First-principles data

1. Cr2P (Pnma), (111) surface: r²SCAN specific surface energy 1.5 J m-2
2. cubic La3AlO(111) (Pm-3m): r2SCAN+rVV10 specific surface energy 1.2 J m-2